First-principles data

When Am6CdS14Si2 (P3) is calculated with DFT-r2SCAN, the 4d-projected electron count per Cd site in the occupied bands is 10, the E_F-referenced center of mass of the occupied Cd 4d partial DOS is -8.39 eV, the 6d-projected electron count per Am site in the occupied bands is 1.9, the 5f-projected electron count per Am site in the occupied bands is 6.4, the E_F-referenced center of mass of the occupied Am 5f partial DOS is -0.86 eV and the 3p-projected electron count per Si site in the occupied bands is 2.1.
We ran DFT-r2SCAN on AgMoSc2 (P4/mmm) and found that its Sc–Mo nearest-neighbor distance is 2.85 Å and its Sc–Ag nearest-neighbor distance is 2.99 Å.
When the 151Eu Mössbauer resonance in EuHgPt4 (F-43m) is calculated with DFT-r2SCAN, the Eu isomer shift δ (vs. EuF3) is -6.0 mm/s.
We ran r2SCAN+rVV10 on Cl6HgNpSn (P312) and found that its magnetization is 0.11 T.
When Ba3Y2F12 (P4/mbm) is calculated with r2SCAN + spin-orbit coupling, the spin-orbit-induced spin splitting in the valence band is 0.00 meV, the spin-splitting parameter α of the valence band is 0.00 eV Å, the magnitude of the conduction-band spin splitting is 0.00 meV and the SOC-induced spin-splitting parameter α (conduction band) is 0.00 eV Å.
We ran r2SCAN+rVV10 on Cl6Rb2SnZn (P1) and found that its electron effective mass m* is 0.98 m_e.
We ran r2SCAN+rVV10 on BaI8Pb2Sr (P2/m) and found that its occupied I 5p band centre relative to the VBM is -1.23 eV.
We ran r2SCAN + spin-orbit coupling on C8H5LiO4 (P2_1/c) and found that its spin-orbit-induced spin splitting in the valence band is 0.00 meV, its spin-splitting parameter α of the valence band is 0.00 eV Å, its magnitude of the conduction-band spin splitting is 0.00 meV and its SOC-induced spin-splitting parameter α (conduction band) is 0.00 eV Å.
We ran r2SCAN+rVV10 on Tl3TaS4 (I-43m) and found that its elastic shear modulus is 6.9 GPa, its Young's modulus (Y) is 19.2 GPa, its Poisson's ratio is 0.38, its crystallographic density D_x is 6.84 g/cm³, its bulk modulus of elasticity is 27.7 GPa and its A_U is 11.
We ran r2SCAN+U on Cl12Pu7Si (R-3) and found that its Pu–Cl nearest-neighbor distance is 2.84 Å and its Pu–Si nearest-neighbor distance is 2.86 Å.
We ran r2SCAN+rVV10 on Ba2MnSe2Te (Pnma) and found that its 5p-projected electron count per Te site in the occupied bands is 5.2, its occupied Te 5p band centre relative to the VBM is -1.90 eV, its 4p-projected electron count per Se site in the occupied bands is 5.3 and its occupied Se 4p band centre relative to the VBM is -1.91 eV.
When BaRuOF4 (Pbcm) is calculated with DFT-r2SCAN, the C44 is 36.1 GPa, the C55 is 27.3 GPa and the C66 is 24.0 GPa.
We ran r2SCAN + spin-orbit coupling on Ac2HfRb2S6 (C2/m) and found that its r2SCAN+SOC band gap is 2.80 eV.
When Mn2TiSb (Fm-3m) is calculated with DFT-r2SCAN, the elastic shear modulus is 30.4 GPa, the Young's modulus (Y) is 82.9 GPa, the Poisson's ratio is 0.36, the crystallographic density D_x is 7.22 g/cm³, the bulk modulus of elasticity is 100 GPa and the A_U is 14.
When ZrTiMn11 (Cm) is calculated with DFT-r2SCAN, the 4d-projected electron count per Zr site in the occupied bands is 3.2, the E_F-referenced center of mass of the occupied Zr 4d partial DOS is -1.81 eV, the 3d-projected electron count per Ti site in the occupied bands is 3.0, the E_F-referenced center of mass of the occupied Ti 3d partial DOS is -1.33 eV, the 3d-projected electron count per Mn site in the occupied bands is 5.6 and the E_F-referenced center of mass of the occupied Mn 3d partial DOS is -3.16 eV.
When LiPbRu2O8 (C2/m) is calculated with DFT-r2SCAN, the Pb 6s projected DOS at the Fermi level (states/eV per Pb atom) is 0.025, the Pb 6p projected DOS at the Fermi level (states/eV per Pb atom) is 0.043, the Ru 4d projected DOS at the Fermi level (states/eV per Ru atom) is 0.46 and the O 2p projected DOS at the Fermi level (states/eV per O atom) is 0.18.
We ran DFT-r2SCAN on Ce2Ge2In (P4/mbm) and found that its lightness (L*) is 78, its a* is 0.00, its CIELAB b* is 2 and its CIELAB chroma is 2.
When AsCeClO4 (C2/m) is calculated with DFT-r2SCAN, the average net Bader charge per Ce atom is 2.49 e, the average net Bader charge per As atom is 2.89 e, the average net Bader charge per O atom is -1.19 e and the average net Bader charge per Cl atom is -0.59 e.
When AlLaNi4 (P-6m2) is calculated with DFT-r2SCAN, the mean Bader atomic volume of lanthanum is 20.2 Å³, the mean Bader atomic volume of nickel is 15.1 Å³ and the mean Bader atomic volume of aluminum is 7.9 Å³.
When Ba2PbTe3 (Immm) is calculated with r2SCAN+rVV10, the electron effective mass m* is 0.21 m_e.
We ran DFT-r2SCAN on BiLa12Ni6 (Im-3) and found that its mean Bader atomic volume of lanthanum is 29.0 Å³, its mean Bader atomic volume of nickel is 23.3 Å³ and its mean Bader atomic volume of bismuth is 49.1 Å³.
We ran DFT-r2SCAN on EuHfS3 (Pnma) and found that its C11 is 158 GPa, its C12 is 42.2 GPa, its C13 is 64.6 GPa, its C22 is 156 GPa, its C23 is 38.8 GPa and its C33 is 105 GPa.
When Sr2CoNbO6 (Fm-3m) is calculated with r2SCAN+U, the Co–O nearest-neighbor distance is 1.91 Å, the Nb–O nearest-neighbor distance is 1.97 Å and the Sr–O nearest-neighbor distance is 2.75 Å.
When Ag4Ba2Ga3Ge (P-4m2) is calculated with DFT-r2SCAN, the lightness (L*) is 85, the a* is -1, the CIELAB b* is 4 and the CIELAB chroma is 4.
We ran DFT-r2SCAN on Ag2AlMg3 (P4/mmm) and found that its Ag 4d projected DOS at the Fermi level (states/eV per Ag atom) is 0.025 and its Al 3p projected DOS at the Fermi level (states/eV per Al atom) is 0.37.
We ran DFT-r2SCAN on Ta2NbPd8 (C2/m) and found that its maximum ρλ over the transport axes is 35.9 ×10⁻¹⁶ Ω m².
We ran DFT-r2SCAN on MoN2Y (Pnma) and found that its average net Bader charge per Y atom is 1.96 e, its average net Bader charge per Mo atom is 1.33 e and its average net Bader charge per N atom is -1.64 e.
When lead sesquioxide (Pb2O3) (Pnma) is calculated with r2SCAN shifted to the HSE06 gap, the computed absorption onset relative to the band gap is 0.20 eV, the threshold energy for direct absorption of 10 per micrometer is 1.82 eV, the α_direct at λ = 589 nm is 28 per μm and the ideal solar cell efficiency for a 0.5 μm thick absorber with direct absorption only is 27.2 %.
We ran DFT-r2SCAN on AlIrZr (Amm2) and found that its hyperbolic window width is 0.00 eV and its average interband ε₂ between 800 and 2500 nm is 49.
When MgPt2Ti (P4/mmm) is calculated with DFT-r2SCAN, the DOS(E_F) is 0.36 per eV per atom.
We ran DFT-r2SCAN on In4La3Si (I4/mcm) and found that its R(450 nm) is 52 %, its R(550 nm) is 51 %, its R(633 nm) is 50 % and its R(650 nm) is 50 %.
When Ag2Ga2TeSe3 (C2) is calculated with r2SCAN+rVV10, the hole mass 18° off the bc-plane normal is 0.27 m_e, the m*_h,b is 0.71 m_e and the hole effective mass at 18° from the c axis is 0.86 m_e.